Computed values

| Compound | Symmetry | Functional | Lowest zone-center optical phonon frequency (negative if imaginary) [cm⁻¹] |
|---|---|---|---|
| Al3 In1 Sb4 | Pmm2 | r2SCAN | 48.60 |